* vacant triply coordinated oxygen site next to one Nb and one Al atom in HfO₂ with Δμ(O) set to −4 eV: VASP (PBEsol, Makov-Payne) depth of the first electron 1.55 eV, relaxation energy of the first electron 0.858 eV, optical depth of the first electron 2.41 eV, correlation energy U 0.425 eV, binding energy 0.828 eV